First-principles data

| compound | symmetry | method | remark | net magnetic moment [μB/atom] |
|---|---|---|---|---|
| Bi4Hg3Sb2 | C2/m | r²SCAN+rVV10 | - | 0.0 |
| BeCdN4Si2 | I-4 | r²SCAN | - | 0.0 |
| S2Ta3 | I4/mmm | r²SCAN+rVV10 | - | 0.0 |
| pyrite-type ruthenium diselenide | - | r²SCAN | - | 0.0 |
| tetragonal double perovskite GaO6SbSr2 | - | r²SCAN | - | 0.0 |
| Al2Te2Se | Imm2 | r²SCAN+rVV10 | - | 0.0 |
| chalcopyrite-type zinc silicon diphosphide | - | r²SCAN+rVV10 | - | 0.0 |
| F5Mn3O | C2/m | r²SCAN+U | - | 0.0 |
| Ti5TaOs4 | P4/mmm | r²SCAN | - | 0.0 |
| Ba5P4 | Cmce | r²SCAN | - | 0.0 |
| MnFe2B4 | Immm | r²SCAN+rVV10 | - | 0.0 |
| Bi8Se3 | R-3m | HSE06+D3 | - | 0.0 |
| Ca5Cu6O12 | P2/c | r²SCAN | - | 0.0 |
| Li6MoN4 | P4_2/nmc | r²SCAN+rVV10 | - | 0.0 |
| As3Ca | P-1 | r²SCAN+rVV10 | - | 0.0 |
| SiSe | Pnma | rev-vdW-DF2 | - | 0.0 |
| ordered In0.5GaAl0.5O3 | P-1 | r²SCAN | - | 0.0 |
| Ge2KN3 | Cmc2_1 | r²SCAN+rVV10 | - | 0.0 |
| F10KLu3 | Fm-3m | r²SCAN0 | - | 0.0 |
| SrCaCu(PO4)2 | P-1 | r²SCAN+U | - | 0.0 |
| ordered PbHf0.5Zr0.5O3 | R3 | r²SCAN | - | 0.0 |
| InKSe2 | I4/mcm | r²SCAN | - | 0.0 |
| Na3(BH4)2 | R-3m | r²SCAN | - | 0.0 |
| hawleyite (cadmium monosulfide) | - | r²SCAN+rVV10 | - | 0.0 |
| Cs2Ni2RhSe4 | C2/m | HSE06 | the magnetic order is undecided | 0.1 |
| CoIr3 | I4/mmm | r²SCAN | - | 0.7 |
| SrZn2As2 | P-3m1 | r²SCAN | - | 0.0 |
| vanadium tetraphosphide (VP4) | C2/c | r²SCAN | - | 0.0 |
| Ga2MgN4Sn | I-42m | r²SCAN | - | 0.0 |
| Cu4MnSe4 | I-42m | r²SCAN | - | 0.3 |
| ordered AgTe0.5S1.5 | Cc | r²SCAN+rVV10 | - | 0.0 |
| ordered GaSb0.5P0.5 | I-42d | r²SCAN+rVV10 | - | 0.0 |